Formula & Functional & Remark & Reaction energy (each species adsorbed separately) [eV] \\
\hline
elementary step cyclo[C(C(C)(CH$_{3}$))CHCHC(CH$_{2}$)CHCH]* -> cyclo[C(C(C)(CH$_{2}$))CHCHC(CH$_{2}$)CHCH]* + H* on the Ru(0001) surface & rev-vdW-DF2 & not checked against measurements & 0.04 \\
dissociation step *SiH(CH$_{3}$)$_{2}$ → *SiHCH$_{3}$ + *CH$_{3}$ on the (110) facet of Mo & rev-vdW-DF2 & not checked against measurements & -0.63 \\